Q: What does LAK + Boltzmann transport with a constant mean free path give for TaMoN (No. 129) (r2SCAN-optimized geometry) (remark: the same calculation in r2SCAN missed its lab check; the lattice has imaginary phonons at 295 K in one or more functionals; so anisotropic that a polycrystal's value can lie far from the mean)?
A: The ordinary Hall coefficient R0 at 295 K in a weak field parallel to a (negative for electron-like carriers) is -3.61 ×10⁻¹⁰ m³/C, the low-field ordinary Hall coefficient RH at 295 K for B ∥ c is -1.48 ×10⁻¹⁰ m³/C and the directionally averaged low-field Hall coefficient R0 at T = 295 K is -2.90 ×10⁻¹⁰ m³/C.

Task: estimate the PBE0-D3(BJ)//ωB97X-D3(BJ) result for the reaction GeH2Cl(g) → GeHCl(g) + H(g) (remark: not checked against measurements).
Answer: 0 K bond dissociation energy 1.91 eV